Simulation summary

crystal & system & theory & remark & nuclear quadrupole coupling constant C_Q of ¹⁷O [MHz] & η (EFG) \\
\hline
amorphous InGaZnO$_4$ with a low mass density of 5.53 g cm⁻³ & O atom (bonded to 1 In, 2 Ga and 1 Zn; 3.75 Å from the defect) at an O vacancy holding one H (charge -1; as H on metal; the missing O was bonded to 2 In and 1 Zn; nearest metals In at 2.0 Å, In at 2.1 Å, Zn at 2.7 Å, Zn at 3.5 Å and In at 3.6 Å) & r2SCAN meta-GGA & such values missed their lab check; a learned potential made the glass; it may ionize in a larger cell; metals trap two of the electrons, and in HSE06 such forms are almost never as stable as charge +1 & 4.70 & 0.33 \\